monoclinic hafnium oxide, Fe substitutional on Hf, total magnetization (μB): 5 for q = -1, 4 for q = -2 | DD-r²SCAN (remark: such values missed their lab check) | vertical PL energy, conduction band electron captured by the defect at q = -1: 1.48 eV | vertical optical ionization energy, electron to the conduction band, initial charge state -2: 3.45 eV
alpha-quartz SiO2 in P3221, Fe on Si's site, net spin 3 μB at charge +1 and 4 μB at charge 0 | HSE06 (remark: such energies were too low in their lab check) | vertical PL energy, conduction band electron captured by the defect at q = +1: 6.10 eV | Franck-Condon photoionization energy for hole release from charge +1: 1.72 eV
beta-Ga2O3 in C2/m, As on O's site, on the O site with 3 Ga neighbours at a mean 1.87 Å, net spin 1 μB at charge +2 and 0 μB at charge +1, in a metastable form at charge +2 | HSE06 (remark: one charge is never the lowest (negative U); the host also self-traps holes; such energies were too low in their lab check) | vertical emission energy for radiative capture of a hole by the defect in charge state +1: 0.24 eV | Franck-Condon photoionization energy for hole release from charge +2: 2.48 eV
β-silicon nitride, defect pair of an O interstitial and a H interstitial, μ_tot(q = 0) = 1 μB, μ_tot(q = -1) = 0 μB, q = -1 in a metastable atomic configuration | HISS (remark: one charge is never the lowest (negative U); such values missed their lab check) | vertical PL energy, conduction band electron captured by the defect at q = 0: 3.23 eV | vertical optical ionization energy, electron to the conduction band, initial charge state -1: 6.29 eV | vertical emission energy for radiative capture of a hole by the defect in charge state -1: 0.33 eV | Franck-Condon photoionization energy for hole release from charge 0: 3.39 eV
β-silicon carbide, vacant Si site, μ_tot(q = 0) = 2 μB, μ_tot(q = -1) = 3 μB, q = 0 in a metastable atomic configuration | DD-r²SCAN (remark: may be a broken-symmetry spin state; such values missed their lab check) | vertical PL energy, conduction band electron captured by the defect at q = 0: 0.84 eV | vertical optical ionization energy, electron to the conduction band, initial charge state -1: 1.30 eV | vertical emission energy for radiative capture of a hole by the defect in charge state -1: 1.30 eV | Franck-Condon photoionization energy for hole release from charge 0: 1.77 eV
diamond cubic silicon in Fd-3m, substitutional Se impurity, total magnetization (μB): 0 for q = +2, 1 for q = +1 | DD-r²SCAN (remark: such values missed their lab check) | vertical PL energy, conduction band electron captured by the defect at q = +2: 0.66 eV | vertical optical ionization energy, electron to the conduction band, initial charge state +1: 0.72 eV | vertical emission energy for radiative capture of a hole by the defect in charge state +1: 0.43 eV | Franck-Condon photoionization energy for hole release from charge +2: 0.49 eV
germanium-I, substitutional Rh impurity, total magnetization (μB): 0 for q = +1, 1 for q = 0 | DD-r²SCAN (remark: such values missed their lab check) | vertical PL energy, conduction band electron captured by the defect at q = +1: 0.42 eV | vertical optical ionization energy, electron to the conduction band, initial charge state 0: 0.56 eV | vertical emission energy for radiative capture of a hole by the defect in charge state 0: 0.15 eV | Franck-Condon photoionization energy for hole release from charge +1: 0.28 eV
bixbyite In2O3 in Ia-3, interstitial O, net spin 1 μB at charge -1 and 0 μB at charge -2 | HSE06 (remark: one charge is never the lowest (negative U); the host also self-traps holes; such energies were too low in their lab check) | vertical emission energy for radiative capture of a hole by the defect in charge state -2: 0.96 eV
wurtzite GaN in P63mc, vacancy of N, net spin 0 μB at charge +3 and 1 μB at charge +2 | HSE06 (remark: one charge is never the lowest (negative U); such energies were too low in their lab check) | vertical PL energy, conduction band electron captured by the defect at q = +3: 1.77 eV | Franck-Condon photoionization energy for hole release from charge +3: 1.44 eV
m-zirconia, Mo substitutional on Zr, total magnetization (μB): 1 for q = +1, 2 for q = 0 | r2SCAN (remark: the host also self-traps holes; such energies were too low in their lab check) | vertical emission energy for radiative capture of a hole by the defect in charge state 0: 1.23 eV | Franck-Condon photoionization energy for hole release from charge +1: 3.04 eV